Calculated properties

r2SCAN run on H in the Σ5 (001) twist grain boundary of FCC Cu, most energetically favourable interstice, solute density of one atom per 0.64 nm² (remark: this method missed its lab check) finished: segregation energy relative to an interstitial site in bulk Cu (negative = favorable segregation) = -0.13 eV
PBEsol run on C at the coincidence interface of Cu(111) with Ta-terminated rock-salt TaN(111), one solute atom per 0.72 nm², matched at 13:9 surface cells, rotated by 13.9°, TaN strained by -2.3% and -2.3% (remark: not checked against measurements; an idealized interface, with no sites tried inside the TaN; the partner has distorted) finished: E_seg,min (from a bulk Cu interstitial site, negative if bound) = -2.00 eV
RPBE run on C at the coincidence interface of Cu(111) with O-terminated α-quartz SiO2(0001), one solute atom per 0.66 nm², matched at 4:1 surface cells, rotated by 0°, SiO2 strained by 2.8% and 2.8% (remark: not checked against measurements; an idealized interface, with no sites tried inside the SiO2; a lower, rearranged form isn't counted) finished: E_seg,min (from a bulk Cu interstitial site, negative if bound) = -0.16 eV
PBEsol run on O at the Cu/TiN coincidence phase boundary with (111) planes facing each other and N-terminated TiN, areal solute density 1/0.66 nm⁻², commensurate 4:3 surface cells, θ = 30°, ε(TiN) = -2.4%, -2.4% (remark: not checked against measurements; an idealized interface, with no sites tried inside the TiN) finished: E_seg,min (from a bulk Cu interstitial site, negative if bound) = -0.35 eV
r2SCAN run on N at the Cu/β-Si3N4 coincidence phase boundary, (111) plane of Cu against (0001) plane of β-Si3N4, most stable interstitial site, 0.50 nm² per solute atom, 9:1 coincidence of surface unit cells, 0° in-plane rotation, strain in Si3N4 of -0.3% and -0.3% (remark: not checked against measurements; an idealized interface, with no sites tried inside the Si3N4) finished: segregation energy relative to an interstitial site in bulk Cu (negative = favorable segregation) = -1.94 eV
PBEsol run on B solute atom at a CSL interface of Cu(111) and Ru(0001), 1 solute per 0.72 nm², 13:12 surface unit cell match, twist angle 16.1°, Ru strain -2.7% and -2.7% (remark: not checked against measurements; an idealized interface, with no sites tried inside the Ru) finished: E_seg,min (from a bulk Cu interstitial site, negative if bound) = -1.63 eV
r2SCAN run on C at the coincidence interface of Cu(111) with C-terminated 3C-SiC(-1-1-1), one solute atom per 0.72 nm², matched at 13:9 surface cells, rotated by 13.9°, SiC strained by -1.4% and -1.4% (remark: not checked against measurements; an idealized interface, with no sites tried inside the SiC) finished: E_seg,min (from a bulk Cu interstitial site, negative if bound) = -0.18 eV